Computed values

When triclinic HfSe2I2 (space group P-1) is calculated with rev-vdW-DF2, the enthalpy of formation is -1.03 eV per atom.
When rhombohedral AlCdSbSe (space group R3m) is calculated with HSE06 hybrid DFT, the enthalpy of formation is -0.56 eV per atom.
When a freestanding sheet of orthorhombic Sn2S3Te (space group Pmc21) (number of layers: 1) is calculated with r²SCAN+D3(BJ), the enthalpy of formation is -0.37 eV per atom.
We ran DFT-LDA on rhombohedral Mo3WZr2 (space group R-3m) (remark: doubtful: it includes the strain energy of another functional's geometry) and found that its enthalpy of formation is -0.11 eV per atom.
When Pd3Sn (space group I4/mmm) is calculated with r²SCAN+SOC (remark: doubtful: it includes the strain energy of another functional's geometry), the enthalpy of formation is -0.49 eV per atom.
We ran MACE-MPA-0 (machine-learned potential) on tetragonal TaHfScO6 (space group P42nm) and found that its enthalpy of formation is -3.47 eV per atom.
We ran r2SCAN meta-GGA on monoclinic GaAlIn3P2As3 (space group Pm) and found that its enthalpy of formation is -0.42 eV per atom.
We ran HSE06 hybrid DFT on orthorhombic Hf3CSb (space group Cmcm) (remark: doubtful: it includes the strain energy of another functional's geometry) and found that its enthalpy of formation is -0.82 eV per atom.
When rhombohedral Bi2AsS (space group R-3m) is calculated with HSE06 hybrid DFT (remark: doubtful: it includes the strain energy of another functional's geometry), the enthalpy of formation is 0.00 eV per atom.
When hexagonal AuYbSb (space group P63mc) is calculated with SCAN+rVV10 (remark: doubtful: it includes the strain energy of another functional's geometry), the enthalpy of formation is -1.10 eV per atom.
When orthorhombic Al4PtPd11 (space group Amm2) is calculated with PET-OMat-S (machine-learned potential), the enthalpy of formation is -0.66 eV per atom.
When rhombohedral In3MgCa4 (space group R-3m) is calculated with r2SCAN meta-GGA, the enthalpy of formation is -0.48 eV per atom.
When rhombohedral Co6Fe3Y2Lu (space group R-3m) is calculated with SevenNet-0 (machine-learned potential), the enthalpy of formation is -0.21 eV per atom.
We ran DFT (PBEsol) on hexagonal RuMoGe (space group P-6m2) and found that its enthalpy of formation is -0.19 eV per atom.
When monoclinic InAl7Ir2Ba2 (space group P2/m) is calculated with PET-OMat-S (machine-learned potential), the enthalpy of formation is -0.45 eV per atom.
When orthorhombic CaCs2I3Cl (space group Immm) is calculated with LAK (remark: doubtful: it includes the strain energy of another functional's geometry), the enthalpy of formation is -2.12 eV per atom.